Crystal; Space group; Case; expt.; Theory; Remark; Result
ordered PbS₀.₂Se₀.₈; Immm, No. 71; (100) facet, film thickness 4.4 Å; -; SevenNet-l3i5 (machine-learned potential); -; surface energy per unit area 0.16 J/m^2
Ru₂ZnSi; P4/mmm, No. 123; (110) facet, film thickness 8.2 Å; -; PBE; doubtful: it includes the strain energy of another functional's geometry; surface energy per unit area 1.84 J/m^2
Ge2Si7C; Cm; neutral Ge vacancy (next to 2 Ge and 2 Si), 30-atom cell, from the pure elements; -; PBE; doubtful: it includes the strain energy of another functional's geometry; energy of formation 1.32 eV
CrB-type CaSi; Cmcm; (001) surface, 7.7 Å film; -; RPBE; doubtful: it includes the strain energy of another functional's geometry; surface energy per unit area 0.66 J/m^2
ordered Zr₀.₇₅Ti₀.₂₅O₂; C222, No. 21; -; -; LDA+U; -; mean atomic volume 13.3 Å³/atom
Janus PtSSe; P3m1, No. 156; -; -; rev-vdW-DF2; doubtful: it includes the strain energy of another functional's geometry; formation energy per atom -0.41 eV per atom
Rb2ZnNiCl6; P-3m1; -; -; LDA; -; maximum site-projected spin moment 1.405 μB
NiAuSn₈; C222, No. 21; -; -; LDA; without LO-TO splitting; top zone-centre optical mode 177 1/cm
PtNiAl₂; I4/mmm, No. 139; (100) facet, film thickness 10.4 Å; -; r2SCAN; -; electronic density of states near the Fermi level (within about 0.2 eV) 0.389 states/eV per atom
MgZnSi₂N₄; Pc, No. 7; neutral V_Si (site 2 of 2), 32-atom simulation cell; -; r2SCAN+D3(BJ); -; "net spin magnetization integrated over the cell 4 μB; maximum site-projected spin moment 0.579 μB"
1T-titanium ditelluride; -; neutral V_Te, 27-atom simulation cell; -; vdW-DF-cx; -; electronic density of states near the Fermi level (within about 0.4 eV) 0.639 states/eV per atom
LiLa₃Ag₄; Im-3m, No. 229; -; -; PET-OMAD-S (machine-learned potential); -; incompressibility 50 GPa
BiGaO3; C2/m; -; -; PBE; -; mean atomic volume 13.8 Å³/atom
Heusler MnNi2Sb; Fm-3m; (110) surface, 6.3 Å film; -; r2SCAN; -; work function Φ 4.53 eV
InAlSbAs; P3m1, No. 156; (11-20) facet, film thickness 6.6 Å; -; vdW-DF-C09; -; theoretical Eg 0.78 eV
Pt₅Ga₃; Cmmm, No. 65; Si_Ga (next to 2 Ga and 10 Pt), 1/12 substitution; -; r2SCAN; -; substitution energy E_sub 0.45 eV
Ta (tantalum metal); Im-3m, No. 229; (111) facet, film thickness 10.5 Å; Ta (Im-3m): mean surface energy = 2.5 J/m² (solid at melting point); PBE; -; surface energy per unit area 2.74 J/m^2
ordered Ge₀.₇Si₀.₃; Cm, No. 8; In_Si (site 3 of 3), 1/9 substitution; -; vdW-DF2; doubtful: it includes the strain energy of another functional's geometry; substitution energy E_sub 0.55 eV
MoSSe; P3m1, No. 156; 2D form, 1L nanosheet; -; MACE-MPA-0 (machine-learned potential); doubtful: it includes the strain energy of another functional's geometry; formation energy per atom -0.76 eV per atom
cubic antiperovskite Ca₃GeO; Pm-3m, No. 221; -; -; PBEsol+D3; doubtful; "longitudinal sound velocity vl (polycrystalline) 6.438 km s⁻¹; polycrystalline transverse sound velocity 4.050 km s⁻¹; θD from the mean sound velocity 488.4 K"
Na₂H₆SnO₆; R-3, No. 148; 2D form, 2-layer-thick film; -; vdW-DF-C09; -; cleavage energy 0.63 J/m^2
GaLuO₃; R3c, No. 161; -; -; MACE-MPA-0 (machine-learned potential); -; incompressibility 151 GPa
WN (tungsten mononitride); P6₃mc, No. 186; Ti_W, Ti doping level: 25%; -; PBE; -; electronic density of states near the Fermi level (within about 0.4 eV) 0.521 states/eV per atom
Sr2HgBi2; Ibam; -; -; revTPSS; doubtful: it includes the strain energy of another functional's geometry; formation energy per atom -0.70 eV per atom